Calculated properties

Task: estimate the HSE result for an extra oxygen atom in an interstitial position near the boundary between Al₂O₃ (amorphous) and In₂O₃(001) (bixbyite) (charge-dependent bonding (0: 2 Al + 1 O, -2: 3 Al), 5.0 Å within a-Al₂O₃ from interface 1) (remark: one site in one model; a metastable level; its depth differs with its charge; this method missed its lab check).
Answer: 0/-1 transition level above the VBM of bixbyite In₂O₃ 2.54 eV, transition level below conduction band of bixbyite In2O3 (0/-1) 0.06 eV, thermodynamic charge-state transition energy (0/-1) measured from the valence band top of amorphous Al₂O₃ 2.51 eV, E_CBM(a-Al₂O₃) − ε(0/-1) 2.93 eV, -1/-2 transition level above the VBM of bixbyite In₂O₃ 1.67 eV and transition level below conduction band of bixbyite In2O3 (-1/-2) 0.94 eV